Formula & Symmetry & System & Method & Result \\
\hline
Y2Cu3Au & No. 44 & - & r²SCAN & gold electric field gradient (Vzz) -30.1 ×10²¹ V/m²; Au-site field-gradient asymmetry parameter 0.81; Au quadrupolar coupling magnitude 398 MHz; maximum gold nuclear quadrupole resonance (NQR) frequency 220 MHz \\
ABW-type CsAlSiO4 & - & at 300 kelvin & r²SCAN & a-axis lattice thermal conductivity 1.1 W/mK; κL along b 2.8 W/mK; lattice thermal conductivity along [001] 2.9 W/mK \\